crystal  space group  case  functional  remark  result
wurtzite AlN  P63mc  Sc on Al's site next to interstitial N, charge -3  r²SCAN  such values missed their lab check  initial-state shift in N 1s core-electron binding energy (ΔCEBE) from its perfect-crystal value, for a single atom 1.1 Å from the defect center -3.68 eV; initial-state shift in N 1s core-electron binding energy (ΔCEBE) from its perfect-crystal value, for a single atom 1.9 Å from the defect center -2.88 eV; initial-state shift in N 1s core-electron binding energy (ΔCEBE) from its perfect-crystal value, for a single atom 2.0 Å from the defect center -2.91 eV; initial-state shift in N 1s core-electron binding energy (ΔCEBE) from its perfect-crystal value, for a single atom 2.6 Å from the defect center -1.70 eV; initial-state N 1s BE shift vs. pristine bulk (one atom at 2.9 Å from the defect center, lower-valued of 2 distinct environments there) -1.57 eV; N 1s BE shift vs. defect-free bulk in the initial-state approximation (single atom 2.9 Å from the defect centre, higher-valued of 2 environments at this distance) -1.45 eV
wurtzite GaN  P63mc  F on N's site next to Li on Ga's site, charge 0  r²SCAN  such values missed their lab check  mean initial-state N 1s binding energy shift of 3 atoms at 2.5 Å from the defect centre, relative to the pristine crystal -1.12 eV; mean initial-state N 1s binding energy shift of 2 atoms at 3.8 Å from the defect centre, relative to the pristine crystal 0.34 eV; mean initial-state N 1s binding energy shift of 2 atoms at 4.0 Å from the defect centre, relative to the pristine crystal 0.34 eV